Simulation summary

| Crystal | Space group | Method | Result |
|---|---|---|---|
| Bi2Ge3Te6 | R3m | r2SCAN+rVV10 | Bi c-axis RMS displacement at 298 K 0.144 Å; Bi RMS displacement ⊥ c at 298 K 0.106 Å; Ge c-axis RMS displacement at 298 K 0.145 Å; Ge RMS displacement ⊥ c at 298 K 0.124 Å; Te c-axis RMS displacement at 298 K 0.139 Å; Te RMS displacement ⊥ c at 298 K 0.103 Å |
| monoclinic Ni$_2$Ge$_3$O$_8$ | C2/m | r2SCAN+U | √⟨u_a²⟩ of O at 298 K 0.072 Å; u$_{rms}$(O) along b at 298 K 0.064 Å; O c-axis RMS displacement at 298 K 0.067 Å |
| K2HgCl4·H2O | Pbam | r²SCAN | √⟨u_a²⟩ of O at 298 K 0.174 Å; u$_{rms}$(O) along b at 298 K 0.230 Å; O c-axis RMS displacement at 298 K 0.174 Å; √⟨u_a²⟩ of H at 298 K 0.197 Å; u$_{rms}$(H) along b at 298 K 0.226 Å; H c-axis RMS displacement at 298 K 0.227 Å |
| orthorhombic BiSc$_2$RuO$_8$ | Cmmm | r²SCAN | √⟨u_a²⟩ of Bi at 298 K 0.058 Å; u$_{rms}$(Bi) along b at 298 K 0.075 Å; Bi c-axis RMS displacement at 298 K 0.053 Å; √⟨u_a²⟩ of Sc at 298 K 0.074 Å; u$_{rms}$(Sc) along b at 298 K 0.069 Å; Sc c-axis RMS displacement at 298 K 0.061 Å |
| tetragonal FeHfSbO$_6$ | P4$_2$nm | r2SCAN+U | O c-axis RMS displacement at 298 K 0.066 Å; O RMS displacement ⊥ c at 298 K 0.077 Å |
| LaPt | Cmcm | r²SCAN | √⟨u_a²⟩ of La at 298 K 0.098 Å; u$_{rms}$(La) along b at 298 K 0.099 Å; La c-axis RMS displacement at 298 K 0.103 Å; √⟨u_a²⟩ of Pt at 298 K 0.109 Å; u$_{rms}$(Pt) along b at 298 K 0.108 Å; Pt c-axis RMS displacement at 298 K 0.102 Å |
| tetragonal YbCu$_4$Al$_8$ | I4/mmm | r²SCAN | Yb c-axis RMS displacement at 298 K 0.074 Å; Yb RMS displacement ⊥ c at 298 K 0.070 Å; Cu c-axis RMS displacement at 298 K 0.076 Å; Cu RMS displacement ⊥ c at 298 K 0.086 Å; Al c-axis RMS displacement at 298 K 0.084 Å; Al RMS displacement ⊥ c at 298 K 0.077 Å |
| monoclinic Na$_3$GaS$_3$ | P2$_1$/c | r²SCAN | √⟨u_a²⟩ of Na at 298 K 0.176 Å; u$_{rms}$(Na) along b at 298 K 0.156 Å; Na c-axis RMS displacement at 298 K 0.177 Å; √⟨u_a²⟩ of Ga at 298 K 0.120 Å; u$_{rms}$(Ga) along b at 298 K 0.126 Å; Ga c-axis RMS displacement at 298 K 0.120 Å |
| Gd2Ti4O11 | C2/c | r²SCAN | √⟨u_a²⟩ of O at 298 K 0.085 Å; u$_{rms}$(O) along b at 298 K 0.079 Å; O c-axis RMS displacement at 298 K 0.077 Å |
| orthorhombic YAuSe$_2$ | Pmn2$_1$ | r2SCAN+rVV10 | √⟨u_a²⟩ of Y at 298 K 0.102 Å; u$_{rms}$(Y) along b at 298 K 0.122 Å; Y c-axis RMS displacement at 298 K 0.129 Å; √⟨u_a²⟩ of Au at 298 K 0.195 Å; u$_{rms}$(Au) along b at 298 K 0.161 Å; Au c-axis RMS displacement at 298 K 0.151 Å |
| tetragonal MgMnInO$_4$ | P4$_1$22 | r2SCAN+U | O c-axis RMS displacement at 298 K 0.080 Å; O RMS displacement ⊥ c at 298 K 0.074 Å |
| orthorhombic Ga$_2$SeS$_2$ | Imm2 | r²SCAN | √⟨u_a²⟩ of S at 298 K 0.093 Å; u$_{rms}$(S) along b at 298 K 0.107 Å; S c-axis RMS displacement at 298 K 0.099 Å |